DFT results

According to DD-RSH-CAM, Cu at the As position in monoclinic As2Se3 (space group C2/m, No. 12) (at the 4i position with 6 Se nearest neighbours at 2.68 Å on average) (remark: less sure for a partly filled d or f shell; a charge may not be stable; this method missed its lab check) has a charge-state transition level (-/2-) referenced to the VBM of 0.84 eV and a charge-state transition level (-/2-) under the CBM of 0.09 eV.